r2SCAN predicts that NbBeSi (Pnma) has a Be–Si nearest-neighbor distance of 2.21 Å and a Nb–Be nearest-neighbor distance of 2.62 Å.

r2SCAN predicts that Ta2Cr4Zn3N3 (C2/c, no. 15) has a magnetization M of 0.0 μB per atom.

r2SCAN predicts that Nb3Zn3N (Fd-3m) has a niobium 4d occupation number per atom of 4.3, an E_F-referenced center of mass of the occupied Nb 4d partial DOS of -2.46 eV, a zinc 3d occupation number per atom of 9.9, an E_F-referenced center of mass of the occupied Zn 3d partial DOS of -7.49 eV, a nitrogen 2p occupation number per atom of 4.0 and an E_F-referenced center of mass of the occupied N 2p partial DOS of -5.94 eV.

r2SCAN gives Sr3Ni4Sn4 (I-43m, no. 217) an unscreened plasma energy of the conduction electrons of 2.43 eV, a lowest plasmon energy of 12.66 eV, a localized surface plasmon resonance quality factor −ε_1/ε_2 at 633 nm of 0.13, a solar absorptivity of the opaque material of 45 %, a visible light transmittance of a 10 nm film of 31 % and a mean imaginary part of the interband dielectric function from 800 to 2500 nm of 35.

r2SCAN predicts that La2Pt4GaSn3 (P-4m2, no. 115) has an unscreened plasma energy of the conduction electrons of 4.17 eV, a lowest bare plasma energy over all polarisations of 2.33 eV, a lowest plasmon energy of 12.96 eV, a localized surface plasmon resonance quality factor −ε_1/ε_2 at 633 nm of 0.18, a solar absorptivity of the opaque material of 42 % and a visible light transmittance of a 10 nm film of 35 %.

r2SCAN gives LaMg6Zn4 (P-6m2) a V_zz at the La nucleus of -3.32 ×10²¹ V/m², a η of the EFG at La of 0.00, an absolute value of the nuclear quadrupole coupling constant of lanthanum of 16.5 MHz and a highest NQR transition frequency for La of 3.54 MHz.

r2SCAN predicts that RhAu2Zn (P4/mmm, no. 123) has an interband contribution to ε_2 at 3 eV of 14 and an interband contribution to ε_2 at 5 eV of 6.4.

r2SCAN predicts that BaRh4As2 (P4_2/mnm, no. 136) has a reflectivity (450 nm) of 54 %, a reflectivity (550 nm) of 62 %, a reflectivity (633 nm) of 63 % and a reflectivity (650 nm) of 63 %.

r2SCAN predicts that Rh4Zn3Ga (I4/mmm, no. 139) has a lightness (L*) of 75, a redness (a*) of -2, a CIE b* of -2 and a C* (CIELAB color) of 3.

r2SCAN predicts that YHfCo10 (Pmmm, no. 47) has an yttrium site moment of -0.24 μB and a hafnium site moment of -0.37 μB.

r2SCAN predicts that MnAl2 (C2/c) has an intraband plasma frequency of 2.97 eV, a root-mean-square Fermi velocity of 3.82 ×10⁵ m/s, a figure of merit ρ_0λ of 23.0 ×10⁻¹⁶ Ω m², an ω_p,min of 2.28 eV, a largest principal value of ω_p of 3.62 eV and a product of resistivity and electron mean free path along the most favourable axis of 16.5 ×10⁻¹⁶ Ω m².

r²SCAN+rVV10 predicts that Y2S3 (R-3c, no. 167) has a linear pressure coefficient of E_g of -12.4 meV/GPa, a computed band-gap deformation potential dE_g/d ln V of 0.96 eV, a computed volume deformation potential of the minimum direct band gap of 0.04 eV and a B of 77.5 GPa.